Calculated properties

Crystal, Symmetry, Theory, Computed band-gap energy [eV]
AgBC4P4, "P-43m, no. 215", DD-r2SCANH, 5.07